DFT-r2SCAN predicts that the Pd$_{Cu}$ defect in BeCu$_{2}$SiTe$_{4}$ (space group #121) (1 in 8) has a lattice constant a of 5.796 Å, a lattice constant c of 12.01 Å, a mean distance from the doped site to its 4 nearest neighbours of 2.602 Å and a change in volume per atom of 0.413 %.
DFT-PBEsol gives CaAg$_{4}$P$_{2}$ (space group #65) a bulk modulus of 96 GPa.
DFT-r2SCAN gives GeCu$_{2}$O$_{4}$ (space group #15) a lattice constant a of 7.879 Å, a lattice constant b of 7.879 Å and a lattice constant c of 6.276 Å.
DFT-r2SCAN predicts that the (110) surface plane of CdSbSe$_{2}$I (space group #12) (7.9 Å film) has an electron affinity of 4.29 eV.